DFT results

| formula | space group | functional | result |
|---|---|---|---|
| Cs5KTi2O7 | Pc, monoclinic | Boltzmann equation in r²SCAN | mean relative phonon linewidth at 300 K (BTE, r2SCAN) 17.75 % |
| LiAl(CN2)2 | I-42d, tetragonal | B3LYP | ε∞ 2.75; lowest optical phonon frequency at Γ 66 cm⁻¹; highest Γ-point phonon frequency including LO–TO splitting 2314 cm⁻¹ |